Computed values

formula	symmetry	system	method	result
Hf(TeO₃)₂	R3̄, No. 148	-	Boltzmann equation in r2SCAN+rVV10	⟨Γ/ω⟩ (phonon BTE, r2SCAN, 300 K) 21.90 %
Ra₃Ac(BO₃)₃	R3̄, No. 148	temperature: 300	Boltzmann equation in r2SCAN	⟨Γ/ω⟩ (phonon BTE, r2SCAN, 300 K) 14.10 %
YMo(BO₃)₂	R3̄, No. 148	temperature: 300	Boltzmann equation in r2SCAN	⟨Γ/ω⟩ (phonon BTE, r2SCAN, 300 K) 1.36 %; r2SCAN BTE coherent share of κ_lat at 300 K 2.64 %
ZrTiRu2Rh2Al2	P-4m2	temperature: 300	Boltzmann equation in r2SCAN	⟨Γ/ω⟩ (phonon BTE, r2SCAN, 300 K) 0.40 %; r2SCAN BTE coherent share of κ_lat at 300 K 1.00 %
Cs₂Ni₂W₃O₁₂	P2₁3, No. 198	temperature: 300	Boltzmann equation in r2SCAN	⟨Γ/ω⟩ (phonon BTE, r2SCAN, 300 K) 4.87 %; r2SCAN BTE coherent share of κ_lat at 300 K 54.21 %
Ru₄Os₅Ga₃Al₃Si₉	P1̄, No. 2	temperature: 300	Boltzmann equation in r2SCAN	⟨Γ/ω⟩ (phonon BTE, r2SCAN, 300 K) 1.06 %; r2SCAN BTE coherent share of κ_lat at 300 K 8.76 %
TlAgGeTe3	P4/mcc	temperature: 300	Boltzmann equation in r2SCAN	⟨Γ/ω⟩ (phonon BTE, r2SCAN, 300 K) 20.03 %
CuMg₁₄AlO₁₆	Pmmm, No. 47	-	Boltzmann equation in r2SCAN	⟨Γ/ω⟩ (phonon BTE, r2SCAN, 300 K) 2.96 %; orientationally averaged κ_lat at 300 K from r2SCAN 9.3 W m⁻¹ K⁻¹